SnGe2 (space group C2/m) (+3% biaxial strain in the (001) plane) was studied in revPBE, where its calculated VBM–CBM gap equals 0.00 eV.

Within LDA, Sn3S2Se4 (space group C2/m) (+1.5% biaxial strain in the (100) plane) is found to have a calculated VBM–CBM gap of 0.38 eV.

Within HSE06@PBE, In2Ga2AlAs5 (space group Cm) is found to have a calculated VBM–CBM gap of 0.89 eV.

Ge2SiN4 (space group I-42d) was studied in HSE06@PBE, where its calculated VBM–CBM gap equals 3.94 eV.

Within LDA, Cd2ZnBr6 (space group P-3m1) (on the lattice of Cd2ZnCl6) is found to have a calculated VBM–CBM gap of 2.52 eV.

Sc2GeHfO7 (space group Cm) (+2% biaxial strain in the (001) plane, other dimensions held) was studied in PBE, where its calculated VBM–CBM gap equals 4.13 eV.

cubic TiPbO3 was studied in AM05, where its calculated VBM–CBM gap equals 1.55 eV.

Within PW91, RuCoNi2Si8 (space group P4mm) is found to have a calculated VBM–CBM gap of 0.00 eV.

Si2As3PO14 (space group P1) (+1% biaxial strain in the (001) plane) was studied in HSE06@PBE, where its calculated VBM–CBM gap equals 4.57 eV.

Within GLLB-SC, BaPI (space group Cc) is found to have a calculated VBM–CBM gap of 1.07 eV.

CdS (space group P63mc) was studied in HSE06@PBE, where its calculated VBM–CBM gap equals 1.98 eV. As measured, CdS (sphalerite, F-43m) has a band gap of 2.42 eV (298 K).

Al3AgNi (space group P3m1) (+3.6% biaxial strain in the (0001) plane, other dimensions held) was studied in LDA, where its calculated VBM–CBM gap equals 0.00 eV.